Calculations on orthorhombic Ru₂WV₃ (Cmmm) with r²SCAN yield a nearest neighbours (V–W) of 2.59 Å and a nearest neighbours (V–Ru) of 2.61 Å.
With r²SCAN, we obtain for hexagonal Zr₃C₂Bi (P6₃/mmc) a nearest neighbours (Zr–C) of 2.28 Å and a nearest neighbours (Zr–Bi) of 3.15 Å.